Calculated properties

Formula; Space group; Case; Functional; Remark; Result
Si; Fd-3m; Re on Si's site at the perfect screw dislocation, Burgers vector 1/2⟨110⟩, line along ⟨110⟩, core structure: glide set, reconstructed with a double period, one defect per 15.4 Å of line; DFT-r2SCAN; this method missed its lab check; "defect–dislocation interaction energy at defect charge q = -1, with attraction counted as positive 0.86 eV; defect–dislocation interaction energy at defect charge q = 0, with attraction counted as positive 0.90 eV"
GaAs; F-43m; Bi on As's site at the Ga core of the Frank partial of vacancy type, b = 1/3⟨111⟩, ξ = ⟨110⟩, SF plane (111), best core geometry from the search, supercell length 16.0 Å per defect along the line; dielectric-dependent r²SCAN hybrid on r²SCAN geometries; the same calculation in r2SCAN missed its lab check in Si; defect–dislocation interaction energy at defect charge q = 0, with attraction counted as positive 0.76 eV